{"formula": "CrB-type SrGe", "sg": "Cmcm", "case": "(001) surface, 18.6 Å film", "xc": "r2SCAN", "density of states within about 0.2 eV of the Fermi level [states/eV per atom]": 0.189}
{"formula": "YAl", "sg": "Cmcm", "case": "(001) surface, 6.6 Å film", "xc": "PBEsol", "density of states within about 0.2 eV of the Fermi level [states/eV per atom]": 0.710}
{"formula": "AuPd₂Zr", "sg": "I4/mmm, no. 139", "xc": "SCAN+rVV10", "density of states within about 0.2 eV of the Fermi level [states/eV per atom]": 0.314, "mean Fermi velocity [10⁵ m/s]": 6.119}
{"formula": "SnRh₂Y₃", "sg": "P4/mmm, no. 123", "xc": "mBEEF", "density of states within about 0.2 eV of the Fermi level [states/eV per atom]": 0.469}
{"formula": "NiPt₃", "case": "(100) thin film, about 8 Å thick, with Co for the outermost Ni", "xc": "HSE06", "density of states within about 0.2 eV of the Fermi level [states/eV per atom]": 0.448, "spin polarisation near the Fermi level [%]": -24.28, "largest spin moment on one atom [μB]": 2.523}
{"formula": "WTa₂", "sg": "I4/mmm, no. 139", "xc": "r2SCAN+SOC", "density of states within about 0.2 eV of the Fermi level [states/eV per atom]": 0.908, "mean Fermi velocity [10⁵ m/s]": 5.206}
{"formula": "Cu₄Au", "sg": "I4/m, no. 87", "case": "(110)-oriented surface, 8.3 Å film", "xc": "PBEsol", "remark": "doubtful", "density of states within about 0.2 eV of the Fermi level [states/eV per atom]": 0.345}
{"formula": "NiCo₅Ru", "sg": "R3m, no. 160", "xc": "PBEsol", "density of states within about 0.2 eV of the Fermi level [states/eV per atom]": 1.225, "spin polarisation near the Fermi level [%]": -49.45, "largest spin moment on one atom [μB]": 1.706}
{"formula": "Al₄RhGe", "sg": "I4₁/amd, no. 141", "case": "(110)-oriented surface, 8.4 Å film", "xc": "LDA", "density of states within about 0.2 eV of the Fermi level [states/eV per atom]": 0.314}
{"formula": "NbTa₂O₆", "sg": "P4₂/mnm, no. 136", "case": "(001)-oriented surface, 13.0 Å film", "xc": "HSE06", "density of states within about 0.2 eV of the Fermi level [states/eV per atom]": 0.320}
{"formula": "Au₃Pd₂Ca₂", "sg": "C2/m, no. 12", "xc": "HSE06", "density of states within about 0.2 eV of the Fermi level [states/eV per atom]": 0.268}
{"formula": "TaNb2Mo3", "sg": "Cmmm", "case": "(010) surface, 9.2 Å film", "xc": "PBEsol", "density of states within about 0.2 eV of the Fermi level [states/eV per atom]": 0.818}